Simulation summary

Crystal & Symmetry & System & Method & net magnetization [μB per atom] & observed \\
\hline
Fe$_3$Pt$_2$Ni$_3$ & P4mm & - & GGA-PBE & 1.41 & - \\
LuYCo$_4$ & F-43m & ferromagnetically ordered & WC & 0.62 & - \\
Fe$_5$Co$_2$PtNi$_2$ & P4/mmm & at 6 GPa & GGA-PBEsol & 1.90 & - \\
cobalt metal (Co) & Im-3m & - & revPBE & 1.80 & saturation moment per atom = 1.41 μB (bcc) \\
TiPtAl$_2$ & Fm-3m & - & GGA-PBE & 0.53 & - \\
Li$_2$CoNiO$_4$ & P-3m1 & - & GGA-PBE & 0.13 & - \\
SrBiFeMnO$_6$ & R3 & -4.5% uniaxial strain parallel to [0001] & PBE+U & 0.80 & - \\
Fe2Re & P63/mmc & - & GGA-PBE & 0.69 & - \\